DFT results

Calculations on the Sc_Al–Ge_Al pair in AlN (aluminum nitride) (charge 0, spin 1/2, about C1 symmetry, nucleus: Al with 4 N at 1.88 to 1.89 Å, 3.17 Å from the atom with the most spin) with hybrid DFT (HSE06) (remark: this charge is never the stable one; the isotropic part lacks core polarization) yield a ²⁷Al isotropic hyperfine coupling constant of 31.9 MHz and an axial part b of the aluminum-27 hyperfine interaction (A∥ = A_iso + 2b) of 2.05 MHz.

With PBEsol on HSE06 geometries, we obtain for the La_Al–Hf_Al pair in alpha-alumina in R-3c (charge +2, spin 1/2, about C1 symmetry, nucleus: Al with 6 O at 1.77 to 2.23 Å, 2.23 Å from the atom with the most spin) (remark: the isotropic part lacks core polarization) a ²⁷Al isotropic hyperfine coupling constant of -11.9 MHz and an axial part b of the aluminum-27 hyperfine interaction (A∥ = A_iso + 2b) of 0.00 MHz.